First-principles data

Task: estimate the ωB97M-V//ωB97X-D3(BJ) result for the reactant complex of the gas-phase ligand exchange InCl3 + SiH2I2 → InCl2I + SiH2ClI (singlet) (remark: not checked against measurements).
Answer: ΔH(298 K) relative to separated reactants -45.3 kJ/mol